Simulation summary

Task: estimate the r2SCAN+rVV10 result for La₆PtBi₂ in P6̄2m.
Answer: Bi 6s orbital occupancy per atom 1.6, DOS-weighted average of E − EF over occupied Bi 6s states -10.84 eV, Bi 6p orbital occupancy per atom 3.5 and DOS-weighted average of E − EF over occupied Bi 6p states -2.49 eV